## LiHf2N3 (space group P-3m1), (0001) surface
r2SCAN results
remark: may be polar
surface energy: 2.1 J/m²

## GdAl (space group Pbcm), (230) surface
r2SCAN results
surface energy: 1.3 J/m²

## MoOsB2 (space group Imm2), (112) surface
PBEsol results
surface energy: 3.2 J/m²

## Pd₁₃Mg₃Si₂ (space group P4/mmm), (115)-oriented surface
r2SCAN results
surface energy: 1.4 J/m²

## W₂ZrN₄ (space group Pbcn), (110)-oriented surface
r2SCAN results
surface energy: 2.6 J/m²

## Au₂MoW₂Si₅ (space group Pmmn), (001)-oriented surface, alternative slab cut
r2SCAN results
surface energy: 1.1 J/m²

## ScNa₃F₆ (space group P2₁/c), (111)-oriented surface
r2SCAN+rVV10 results
surface energy: 0.6 J/m²

## GaAl4N5 (space group Cmc21), (530) surface
r2SCAN results
surface energy: 2.4 J/m²

## Al8Ge (space group I4/mmm), (110) surface
r2SCAN results
surface energy: 0.9 J/m²

## Ta₃ScN₆ (space group Ia3̄), (111)-oriented surface
r2SCAN results
surface energy: 1.3 J/m²

## Au₂CuTi₃ (space group Pmma), (001)-oriented surface
PBEsol results
surface energy: 1.9 J/m²

## Sn₃ZnO₇ (space group P2/m), (101̄)-oriented surface
r2SCAN results
surface energy: 1.1 J/m²

## W₇Sc₂ (space group I4/mmm), (001)-oriented surface
r2SCAN+rVV10 results
surface energy: 1.0 J/m²

## ordered Hg₀.₅Cd₁.₅Nb₂O₇ (space group C2), (101̄)-oriented surface
r2SCAN results
surface energy: 0.9 J/m²

## MoBi₂₃As₈Te₂₄ (space group P1), (001)-oriented surface
r2SCAN+rVV10 results
surface energy: 0.3 J/m²

## TiO₇N₂ (space group Cmc2₁), (210)-oriented surface
r2SCAN+U+rVV10 results
surface energy: 0.2 J/m²

## Ba2Sr2MgCdMo2O12 (space group R-3), (11-20) surface
r2SCAN+rVV10 results
surface energy: 1.2 J/m²

## La2MoO6 (space group I41/acd), (102) surface
r2SCAN results
surface energy: 0.8 J/m²

## TaIr₂O₆ (space group P4₂/mnm), (111)-oriented surface
r2SCAN results
surface energy: 1.8 J/m²

## Li12Nb2Sb2O15(O2) (space group Cm), (001) surface
r2SCAN results
surface energy: 0.9 J/m²

## HfBiLaCaO₆ (space group R3), (0001)-oriented surface
r2SCAN results
surface energy: 1.0 J/m²

## Sc₂Cu₂O₅ (space group Pna2₁), (201)-oriented surface
r2SCAN+U results
remark: may be polar
surface energy: 1.4 J/m²

## Sn₄AgPt₃ (space group P6₃/mmc), (112̄0)-oriented surface
r2SCAN+rVV10 results
surface energy: 1.3 J/m²

## ordered Rh₂ZnSn₀.₅Ge₀.₅ (space group P4/mmm), (112)-oriented surface
r2SCAN+rVV10 results
surface energy: 1.6 J/m²

## Na3AlO2(O2) (space group Imma), (101) surface
r2SCAN results
surface energy: 0.5 J/m²

## AlZn₂SiPSe₄ (space group C222), (001)-oriented surface
r2SCAN results
surface energy: 0.6 J/m²

## SnPa₂O₆ (space group P1̄), (001)-oriented surface
r2SCAN+rVV10 results
surface energy: 0.3 J/m²

## NiYSi₃ (space group Cmmm), (111)-oriented surface, spin polarization neglected
r2SCAN results
surface energy: 1.5 J/m²

## Al₂BaTe₄ (space group P2/m), (021)-oriented surface
r2SCAN+rVV10 results
surface energy: 0.4 J/m²

## Zr₃CN₂ (space group P6₃/mmc), (101̄0)-oriented surface
r2SCAN results
surface energy: 2.0 J/m²

## Ga₂Sc (space group Imma), (112)-oriented surface
r2SCAN results
surface energy: 1.1 J/m²

## RhMnGe (space group Pnma), (210)-oriented surface
r2SCAN results
surface energy: 1.5 J/m²